Computed values

At the r2SCAN+U level, a (101)-oriented monoclinic CrMn2O6Sb surface in P2_1/c, #14 (O termination above O and O) shows an occupied surface-state level above the bulk VBM of 0.52 eV, an E_CBM − E_SS (lowest unoccupied surface state) of 0.70 eV and a mean of the two principal surface stresses (tension positive) of -0.6 N/m.